Calculated properties

We ran hybrid DFT (HSE06) on a (100)-cut slab of AgZnVO4 (about 8 Å thick, with selenium in place of the outermost oxygen) and found that its computed minimum direct band gap is 2.439 eV.
When a freestanding sheet of NiS6F2 (C2/m) (1-layer-thick film) is calculated with r2SCAN+rVV10 (remark: not the ground state), the net magnetic moment μ is 0.2 μB per atom.
When LaY3In2 (Pmc21) is calculated with BEEF-vdW, the electronic DOS in a window of about ±0.4 eV centered on the Fermi energy is 1.183 states/eV per atom.
We ran DFT (r2SCAN) on the neutral Pd self-interstitial in NaLuPd6O8 (Pm-3) (32 atoms per supercell) and found that its displacement d_max of the most displaced host atom is 1.173 angstrom.
When Pd substituting for Au in L12 AuCu3 (Pm-3m) (1 in 8) is calculated with DFT (r2SCAN) (remark: doubtful), the energy of substitution is -0.4 eV.
We ran DFT (r2SCAN) on Ca3TaNb3N8 (R-3m) and found that its electronic DOS in a window of about ±0.4 eV centered on the Fermi energy is 0.245 states/eV per atom.
We ran r2SCAN+D3(BJ)+SOC on the (11-20) face of LaScSe2 (R-3m) (slab thickness = 11.9 Å) and found that its electronic DOS in a window of about ±0.2 eV centered on the Fermi energy is 0.528 states/eV per atom.
When Mg3Ge2 (P4/mbm) is calculated with DFT (r2SCAN), the density is 3.667 g/cm3, the average nearest-neighbor distance ⟨d_NN⟩ is 2.675 angstrom, the unit-cell edge length a is 6.951 angstrom, the c-axis lattice parameter is 4.089 angstrom and the avg. NN distance (Ge) is 2.485 angstrom.